r2SCAN + Landauer transport gives interstitial hydrogen in the asymmetric Σ75 52.2° grain boundary (3 -4 0)/(2 -11 10) of body-centred cubic molybdenum (number 66 of 210 candidate sites, most stable first, ranked by a machine-learned force field, solute areal density 0.67 nm⁻²) (remark: this method missed its lab check on pure metals' clean boundaries) an increase in resistance-area product over the clean boundary of 0.015 fΩ m², a resistance-area product of 0.960 fΩ m², a 1 − T̄ for electrons incident from the (3 -4 0) grain (T̄ = mean transmission probability) of 53.4 %, a 1 − T̄ for electrons incident from the (2 -11 10) grain (T̄ = mean transmission probability) of 52.7 % and an area-normalised Landauer conductance, G/A of 0.5529 ×10¹⁵ S/m².
r2SCAN + Landauer transport predicts that N at a (11-21)[1-100] STGB in hcp Ru (interstitial solute, areal density 1.19 nm⁻²) (remark: this method missed its lab check on pure metals' clean boundaries; may not be converged) has an increase in resistance-area product over the clean boundary of 0.068 fΩ m², a resistance-area product of 0.464 fΩ m², a ⟨R⟩, average electron reflection probability of 42.1 % and an area-normalised Landauer conductance, G/A of 0.9069 ×10¹⁵ S/m².
PBEsol + Landauer transport gives C at the asymmetric 52.2° grain boundary (3 -4 0)/(2 -11 10) (Σ75) in CsCl-type RuAl (lowest arrangement found, 4.5 solute atoms per nm²) (remark: the same calculation in r2SCAN missed its lab check on pure metals' clean boundaries; the solute changed the boundary's structure; a lower structure may exist) an increase in resistance-area product over the clean boundary of 0.56 fΩ m², a resistance-area product of 1.83 fΩ m², a 1 − T̄ for electrons incident from the (3 -4 0) grain (T̄ = mean transmission probability) of 71.4 %, a 1 − T̄ for electrons incident from the (2 -11 10) grain (T̄ = mean transmission probability) of 71.5 % and an area-normalised Landauer conductance, G/A of 0.3894 ×10¹⁵ S/m².
PBEsol + Landauer transport predicts that O at the Σ9 (221)[1-10] symmetric tilt boundary in face-centred cubic Rh (interstitial solute, areal density 4.62 nm⁻²) (remark: the same calculation in r2SCAN missed its lab check on pure metals' clean boundaries; the solute changed the boundary's structure; may not be converged) has an increase in resistance-area product over the clean boundary of 0.138 fΩ m², a resistance-area product of 0.545 fΩ m², a ⟨R⟩, average electron reflection probability of 55.0 % and an area-normalised Landauer conductance, G/A of 1.009 ×10¹⁵ S/m².
PBEsol + spin-orbit coupling + Landauer transport gives O at the Σ11 (113)[1-10] symmetric tilt grain boundary in fcc Ir (on Ir sites, solute coverage 8.16 atoms/nm²) (remark: the same calculation in r2SCAN missed its lab check on pure metals' clean boundaries; the solute changed the boundary's structure) an increase in resistance-area product over the clean boundary of 0.514 fΩ m², a resistance-area product of 0.845 fΩ m², a ⟨R⟩, average electron reflection probability of 62.1 % and an area-normalised Landauer conductance, G/A of 0.7348 ×10¹⁵ S/m².
r2SCAN + Landauer transport gives P-decorated Σ5 (310)[001] symmetric tilt GB in face-centred cubic Cu (on Cu sites, solute coverage 1.24 atoms/nm²) (remark: this method missed its lab check on pure metals' clean boundaries; may not be converged) an increase in resistance-area product over the clean boundary of 0.096 fΩ m², a resistance-area product of 0.249 fΩ m², a ⟨R⟩, average electron reflection probability of 22.2 % and an area-normalised Landauer conductance, G/A of 0.8912 ×10¹⁵ S/m².
LAK + Landauer transport predicts that Cl substituting for Al at the Σ7 (321)[-111] symmetric tilt grain boundary in CsCl-type NiAl (3.26 solute atoms per nm²) (remark: the same calculation in r2SCAN missed its lab check on pure metals' clean boundaries; the solute changed the boundary's structure; may not be converged) has an increase in resistance-area product over the clean boundary of 0.199 fΩ m², a resistance-area product of 0.990 fΩ m², a ⟨R⟩, average electron reflection probability of 50.8 % and an area-normalised Landauer conductance, G/A of 0.5133 ×10¹⁵ S/m².
r2SCAN + Landauer transport gives interstitial C at the Σ11 (113)[1-10] symmetric tilt grain boundary in L12 Al3Sc (0.9 solute atoms/nm²) (remark: this method missed its lab check on pure metals' clean boundaries; may not be converged) an increase in resistance-area product over the clean boundary of 0.090 fΩ m², a resistance-area product of 1.83 fΩ m², a ⟨R⟩, average electron reflection probability of 51.2 % and an area-normalised Landauer conductance, G/A of 0.2793 ×10¹⁵ S/m².
LAK + Landauer transport gives Ti substituting for Si at the (112)[1-10] symmetric tilt grain boundary in C11b MoSi2 (1.22 solute atoms per nm²) (remark: the same calculation in r2SCAN missed its lab check on pure metals' clean boundaries; may not be converged; sensitive to the cell, as the crystal has few channels) an increase in resistance-area product over the clean boundary of -1.5 fΩ m², a resistance-area product of 14.9 fΩ m², a ⟨R⟩, average electron reflection probability of 63.3 % and an area-normalised Landauer conductance, G/A of 0.04264 ×10¹⁵ S/m².